Computed values

Formula; Symmetry; System; Theory; Remark; Result
MgO6Sn3Zn2; Pm, No. 6; (001)-plane biaxial strain: -0.5%; PBE+D3(BJ); -; volume 16 Å³/atom
As2GeS2Te2; R3m, No. 160; -; r²SCAN; doubtful: it includes the strain energy of another functional's geometry; formation energy 0.1 eV/atom